gaseous RhClI2 by ωB97M-V//ωB97X-D3(BJ) (remark: a ground state's spin is unsure) -> E(triplet) − E(singlet) 18.2 kJ mol⁻¹
gaseous Ru((CH3)3CNH)Cl3 by PW6B95-D3(BJ)//ωB97X-D3(BJ) -> E(triplet) − E(singlet) 29.5 kJ mol⁻¹